Holes in WMoSe3S (space group P-6m2) was studied in r²SCAN + spin-orbit coupling (remark: The undoped crystal's own electrons and holes change the coefficient by 10 μV/K or more up to 10¹⁸ per cm³ at 600 K and up to 10¹⁹ at 900 K, and the second set's often at heavier doping and lower temperature too. Those values, of which some even have their sign reversed, hang on the gap, and on giving electrons and holes the same relaxation time. r2SCAN usually makes a gap too narrow. HSE06 gives these bands a gap of 0.79 eV), where its maximum S²σ/τ at 300 K equals 3.8 ×10¹⁰ W/(m K² s), its maximum S²σ/τ at 600 K equals 12 ×10¹⁰ W/(m K² s) and its maximum S²σ/τ at 900 K equals 25 ×10¹⁰ W/(m K² s).

P-type carriers in Y2O2(CN2) (space group P63/mmc) was studied in HSE06 + spin-orbit coupling, where its maximum S²σ/τ at 300 K equals 17 ×10¹⁰ W/(m K² s), its maximum S²σ/τ at 600 K equals 36 ×10¹⁰ W/(m K² s) and its maximum S²σ/τ at 900 K equals 48 ×10¹⁰ W/(m K² s).

Free carriers (electrons) in Ba5In4Te4S7 (space group Imm2) was studied in HSE06 + spin-orbit coupling, where its maximum S²σ/τ at 300 K equals 3.2 ×10¹⁰ W/(m K² s), its maximum S²σ/τ at 600 K equals 11 ×10¹⁰ W/(m K² s) and its maximum S²σ/τ at 900 K equals 22 ×10¹⁰ W/(m K² s).

Holes in ZnTe (space group P63mc) was studied in r²SCAN + spin-orbit coupling, where its maximum S²σ/τ at 300 K equals 4.4 ×10¹⁰ W/(m K² s), its maximum S²σ/τ at 600 K equals 11 ×10¹⁰ W/(m K² s) and its maximum S²σ/τ at 900 K equals 20 ×10¹⁰ W/(m K² s).

Within HSE06 + spin-orbit coupling, p-type carriers in Ga2TiO5 (space group P21) is found to have a maximum S²σ/τ at 900 K of 17 ×10¹⁰ W/(m K² s).

Within r²SCAN + spin-orbit coupling, free carriers (electrons) in orthorhombic Y2W3O12 (space group Pbcn) is found to have a maximum S²σ/τ at 600 K of 9.3 ×10¹⁰ W/(m K² s) and a maximum S²σ/τ at 900 K of 9.4 ×10¹⁰ W/(m K² s).

Within r²SCAN + spin-orbit coupling, p-type carriers in C4H6ClCuN10 (space group P2/c) (remark: The undoped crystal's own electrons and holes change the coefficient by 10 μV/K or more up to 10¹⁸ per cm³ at 300 K, up to 10²⁰ at 600 K and up to 10²⁰ at 900 K, and the second set's often at heavier doping and lower temperature too. Those values hang on the gap, and on giving electrons and holes the same relaxation time. r2SCAN usually makes a gap too narrow; The holes are so heavy that they may hop rather than move in bands, which the calculation assumes) is found to have a maximum S²σ/τ at 900 K of 9.5 ×10¹⁰ W/(m K² s).

Free carriers (electrons) in sulvanite-type Cu3VSe4 was studied in HSE06 + spin-orbit coupling, where its maximum S²σ/τ at 300 K equals 17 ×10¹⁰ W/(m K² s), its maximum S²σ/τ at 600 K equals 33 ×10¹⁰ W/(m K² s) and its maximum S²σ/τ at 900 K equals 41 ×10¹⁰ W/(m K² s).

Free carriers (electrons) in Ti2CS (space group P63/mmc) was studied in r²SCAN + spin-orbit coupling (remark: The undoped crystal's own electrons and holes change the coefficient by 10 μV/K or more up to 10²¹ per cm³ at 300 K, up to 10²¹ at 600 K and up to 10²¹ at 900 K, and the second set's often at heavier doping and lower temperature too. Those values hang on the overlap, and on giving electrons and holes the same relaxation time. r2SCAN can close a real gap), where its maximum S²σ/τ at 300 K equals 10 ×10¹⁰ W/(m K² s).

Within r²SCAN + spin-orbit coupling, free carriers (electrons) in 8H-ZnS is found to have a maximum S²σ/τ at 900 K of 8.7 ×10¹⁰ W/(m K² s).

Free carriers (electrons) in As2Te2S (space group R-3m) was studied in r²SCAN + spin-orbit coupling (remark: The undoped crystal's own electrons and holes change the coefficient by 10 μV/K or more up to 10¹⁸ per cm³ at 600 K and up to 10¹⁹ at 900 K, and the second set's often at heavier doping and lower temperature too. Those values hang on the gap, and on giving electrons and holes the same relaxation time. r2SCAN usually makes a gap too narrow. HSE06 gives these bands a gap of 0.81 eV), where its maximum S²σ/τ at 600 K equals 62 ×10¹⁰ W/(m K² s) and its maximum S²σ/τ at 900 K equals 120 ×10¹⁰ W/(m K² s).

Within HSE06 + spin-orbit coupling, p-type carriers in KNOF2 (space group Pnma) (remark: The holes are so heavy that they may hop rather than move in bands, which the calculation assumes) is found to have a maximum S²σ/τ at 300 K of 12 ×10¹⁰ W/(m K² s), a maximum S²σ/τ at 600 K of 11 ×10¹⁰ W/(m K² s) and a maximum S²σ/τ at 900 K of 8.9 ×10¹⁰ W/(m K² s).

Within HSE06 + spin-orbit coupling, free carriers (electrons) in gamma-In2Se3 (space group P61) is found to have a maximum S²σ/τ at 300 K of 1.6 ×10¹⁰ W/(m K² s).

Free carriers (electrons) in NASICON-type BaZr4(PO4)6 was studied in r²SCAN + spin-orbit coupling (remark: The electrons are so heavy that they may hop rather than move in bands, which the calculation assumes), where its maximum S²σ/τ at 600 K equals 4.2 ×10¹⁰ W/(m K² s) and its maximum S²σ/τ at 900 K equals 4.4 ×10¹⁰ W/(m K² s).

P-type carriers in ordered BiSbTe1.5Se1.5 (space group R3m) was studied in r²SCAN + spin-orbit coupling (remark: The undoped crystal's own electrons and holes change the coefficient by 10 μV/K or more up to 10¹⁹ per cm³ at 300 K, up to 10²⁰ at 600 K and up to 10²⁰ at 900 K, and the second set's often at heavier doping and lower temperature too. Those values hang on the gap, and on giving electrons and holes the same relaxation time. r2SCAN usually makes a gap too narrow. HSE06 gives these bands a gap of 0.06 eV), where its maximum S²σ/τ at 300 K equals 13 ×10¹⁰ W/(m K² s), its maximum S²σ/τ at 600 K equals 21 ×10¹⁰ W/(m K² s) and its maximum S²σ/τ at 900 K equals 28 ×10¹⁰ W/(m K² s).

P-type carriers in hexagonal Sb2Te was studied in r²SCAN + spin-orbit coupling (remark: The undoped crystal's own electrons and holes change the coefficient by 10 μV/K or more up to 10¹⁹ per cm³ at 300 K, up to 10²⁰ at 600 K and up to 10²⁰ at 900 K, and the second set's often at heavier doping and lower temperature too. Those values, of which some even have their sign reversed, hang on the gap, and on giving electrons and holes the same relaxation time. r2SCAN can close a real gap), where its maximum S²σ/τ at 900 K equals 29 ×10¹⁰ W/(m K² s).

Within r²SCAN + spin-orbit coupling, free carriers (electrons) in C12H14O16Zn3 (space group P-1) (remark: The electrons are so heavy that they may hop rather than move in bands, which the calculation assumes) is found to have a maximum S²σ/τ at 300 K of 8.4 ×10¹⁰ W/(m K² s), a maximum S²σ/τ at 600 K of 8.6 ×10¹⁰ W/(m K² s) and a maximum S²σ/τ at 900 K of 8.5 ×10¹⁰ W/(m K² s).

Within HSE06 + spin-orbit coupling, free carriers (electrons) in ReO2F3 (space group P21/c) (remark: The electrons are so heavy that they may hop rather than move in bands, which the calculation assumes) is found to have a maximum S²σ/τ at 300 K of 4.4 ×10¹⁰ W/(m K² s), a maximum S²σ/τ at 600 K of 3.9 ×10¹⁰ W/(m K² s) and a maximum S²σ/τ at 900 K of 3.6 ×10¹⁰ W/(m K² s).

Free carriers (electrons) in hexagonal-diamond Ge was studied in HSE06 + spin-orbit coupling, where its peak thermoelectric power factor per relaxation time at 300 K for a thermopower magnitude of 100 μV/K or more equals 2.8 ×10¹⁰ W/(m K² s).

Within r²SCAN + spin-orbit coupling, holes in 10H-SiC (space group P3m1) is found to have a maximum S²σ/τ at 300 K of 11 ×10¹⁰ W/(m K² s) and a maximum S²σ/τ at 600 K of 29 ×10¹⁰ W/(m K² s).

Free carriers (electrons) in KV3O8 (space group P21/m) was studied in r²SCAN + spin-orbit coupling, where its maximum S²σ/τ at 900 K equals 12 ×10¹⁰ W/(m K² s).

P-type carriers in WSe2 (space group P63mc) was studied in r²SCAN + spin-orbit coupling (remark: The undoped crystal's own electrons and holes change the coefficient by 10 μV/K or more up to 10¹⁸ per cm³ at 900 K, and the second set's often at heavier doping and lower temperature too. Those values hang on the gap, and on giving electrons and holes the same relaxation time. r2SCAN usually makes a gap too narrow. HSE06 gives these bands a gap of 1.46 eV), where its peak thermoelectric power factor per relaxation time at 300 K for a thermopower magnitude of 100 μV/K or more equals 8.9 ×10¹⁰ W/(m K² s).

Within r²SCAN + spin-orbit coupling, holes in Sn5TeS4 (space group C2/m) (remark: The undoped crystal's own electrons and holes change the coefficient by 10 μV/K or more up to 10¹⁹ per cm³ at 300 K, up to 10¹⁹ at 600 K and up to 10²⁰ at 900 K, and the second set's often at heavier doping and lower temperature too. Those values hang on the gap, and on giving electrons and holes the same relaxation time. r2SCAN can close a real gap. HSE06 gives these bands no gap) is found to have a peak thermoelectric power factor per relaxation time at 900 K for a thermopower magnitude of 100 μV/K or more of 64 ×10¹⁰ W/(m K² s).

Within r²SCAN + spin-orbit coupling, holes in Sr2ZnGe2O7 (space group P-421m) (remark: The holes are so heavy that they may hop rather than move in bands, which the calculation assumes) is found to have a maximum S²σ/τ at 300 K of 9.8 ×10¹⁰ W/(m K² s) and a maximum S²σ/τ at 600 K of 13 ×10¹⁰ W/(m K² s).

Holes in ZrV2O7 (space group Pa-3) was studied in r²SCAN + spin-orbit coupling (remark: The holes are so heavy that they may hop rather than move in bands, which the calculation assumes), where its maximum S²σ/τ at 300 K equals 15 ×10¹⁰ W/(m K² s).

Free carriers (electrons) in fibrous red phosphorus (P) was studied in r²SCAN + spin-orbit coupling, where its maximum S²σ/τ at 300 K equals 15 ×10¹⁰ W/(m K² s), its maximum S²σ/τ at 600 K equals 23 ×10¹⁰ W/(m K² s) and its maximum S²σ/τ at 900 K equals 27 ×10¹⁰ W/(m K² s).

P-type carriers in Sr4OF6 (space group P42/nmc) was studied in r²SCAN + spin-orbit coupling (remark: The holes are so heavy that they may hop rather than move in bands, which the calculation assumes), where its maximum S²σ/τ at 300 K equals 2.5 ×10¹⁰ W/(m K² s), its maximum S²σ/τ at 600 K equals 1.6 ×10¹⁰ W/(m K² s) and its maximum S²σ/τ at 900 K equals 1.1 ×10¹⁰ W/(m K² s).

Electrons in Na2Ga2GeS6 (space group Fdd2) was studied in r²SCAN + spin-orbit coupling, where its maximum S²σ/τ at 300 K equals 7.3 ×10¹⁰ W/(m K² s), its maximum S²σ/τ at 600 K equals 9.0 ×10¹⁰ W/(m K² s) and its maximum S²σ/τ at 900 K equals 8.9 ×10¹⁰ W/(m K² s).

Free carriers (electrons) in rhombohedral Sb2Te3 was studied in HSE06 + spin-orbit coupling, where its maximum S²σ/τ at 300 K equals 12 ×10¹⁰ W/(m K² s), its maximum S²σ/τ at 600 K equals 41 ×10¹⁰ W/(m K² s) and its maximum S²σ/τ at 900 K equals 81 ×10¹⁰ W/(m K² s).

Within r²SCAN + spin-orbit coupling, holes in SrAl2Si2O8 (space group C2/c) (remark: The holes are so heavy that they may hop rather than move in bands, which the calculation assumes) is found to have a maximum S²σ/τ at 900 K of 5.7 ×10¹⁰ W/(m K² s).

Holes in MgSeO4 (space group Pnma) was studied in r²SCAN + spin-orbit coupling, where its maximum S²σ/τ at 600 K equals 22 ×10¹⁰ W/(m K² s) and its maximum S²σ/τ at 900 K equals 25 ×10¹⁰ W/(m K² s).

Within HSE06 + spin-orbit coupling, p-type carriers in CaGe2 (space group P-3m1) is found to have a maximum S²σ/τ at 600 K of 2.2 ×10¹⁰ W/(m K² s) and a maximum S²σ/τ at 900 K of 3.2 ×10¹⁰ W/(m K² s).